Computed values

Crystal; Case; Theory; Remark; Isotropic ¹⁷O hyperfine constant a_iso [MHz]; Smallest-magnitude principal component of the oxygen-17 hyperfine interaction [MHz]; ¹⁷O HFC tensor principal value of intermediate magnitude [MHz]; Principal ¹⁷O HFCC (largest in magnitude) [MHz]
glassy InGaZnO4; "O atom (neighbours Ga at 1.94 Å (which has 5 O), Zn at 2.14 Å (5 O), In at 2.17 Å (5 O), In at 2.49 Å (3 O); 3.24 Å from the defect) at an O vacancy with one H 2.7 Å away (charge 0; as H on metal; the missing O was bonded to 1 In, 1 Ga and 1 Zn; the metals nearest to the vacant site are In at 2.0 Å, Zn at 2.1 Å, Zn at 2.3 Å, Zn at 3.1 Å and In at 3.2 Å)"; HSE06 on r2SCAN geometries; "not checked against measurements; a learned potential made the glass; the structure isn't a minimum in HSE06; it may ionize in a larger cell; this form is never the stable one in HSE06"; -42.3; -35.5; -35.7; -55.5